When a freestanding (011)-oriented ZrO2 thin film 8 cation layers thick, cut from the ferroelectric orthorhombic Pca2_1 phase (polar axis c, with 2 × (O replaced by 2 F) on each face per 38 Å² cell) is calculated with r2SCAN+rVV10 (remark: not checked against measurements; it may have no barrier to the lower form; only metastable), the polar displacement in the film's middle as a share of the bulk's (along the bulk's direction) is 62 %, the polar displacement of the cations relative to the anions in the film's middle (in-plane magnitude) is 0.188 Å and the polar displacement of the cations relative to the anions in the film's middle (toward the positive face) is 0.067 Å.
We ran r2SCAN+rVV10 on a freestanding (111)-oriented HfO2 thin film 5 cation layers thick, cut from the ferroelectric orthorhombic Pca2_1 phase (polar axis c, 1×2 cell, with 3 × (F⁻ added on the positive face and O replaced by F on the negative face) per 90 Å² cell) (remark: not checked against measurements) and found that its polar displacement in the film's middle as a share of the bulk's (along the bulk's direction) is 122 %, its polar displacement of the cations relative to the anions in the film's middle (in-plane magnitude) is 0.261 Å and its polar displacement of the cations relative to the anions in the film's middle (toward the positive face) is 0.238 Å.
We ran r2SCAN+rVV10 on a freestanding (111)-oriented Hf0.5Zr0.5O2 thin film 3 cation layers thick, cut from the ferroelectric orthorhombic Pca2_1 phase (polar axis c, Hf and Zr in alternate planes, with 1 × (F⁻ added on the positive face and O replaced by F on the negative face) per 45 Å² cell) (remark: not checked against measurements) and found that its polar displacement in the film's middle as a share of the bulk's (along the bulk's direction) is 103 %, its polar displacement of the cations relative to the anions in the film's middle (in-plane magnitude) is 0.237 Å and its polar displacement of the cations relative to the anions in the film's middle (toward the positive face) is 0.184 Å.
When a substrate-free film of 6 cation layers cut parallel to (10-10) from a wurtzite-type AlN crystal (P63mc) (at -2% biaxial strain, bare) is calculated with r2SCAN+rVV10 (remark: not checked against measurements), the polar displacement in the film's middle as a share of the bulk's (along the bulk's direction) is 100 %, the polar displacement of the cations relative to the anions in the film's middle (in-plane magnitude) is 0.561 Å and the polar displacement of the cations relative to the anions in the film's middle (out-of-plane magnitude) is 0.000 Å.
When a substrate-free film of 7 cation layers cut parallel to (0001) from a wurtzite-type ZnO crystal (P63mc) (bare) is calculated with r2SCAN+rVV10 (remark: not checked against measurements), the polar displacement in the film's middle as a share of the bulk's (along the bulk's direction) is 78 %, the polar displacement of the cations relative to the anions in the film's middle (in-plane magnitude) is 0.000 Å and the polar displacement of the cations relative to the anions in the film's middle (toward the positive face) is 0.485 Å.